With PBEsol, we obtain for V_N× (site 5 of 8) in GaAl4B3N8 [Cm, #8] (simulation box of 48 atoms) a calculated widest DOS gap near the Fermi level E_F of 1.906 eV and a calculated occupied-unoccupied gap of 0.403 eV.

With PBEsol, we obtain for Ga_B in SrB2PtO6 [R-3, #148] (1 in every 8 substituted) a calculated widest DOS gap near the Fermi level E_F of 1.980 eV and a calculated occupied-unoccupied gap of 1.980 eV.